HSE06 hybrid DFT gives a (110)-oriented film of Hf$_3$RuPd$_2$ (ca. 9 Å thick, outermost palladium exchanged for copper) a work function of 3.97 eV.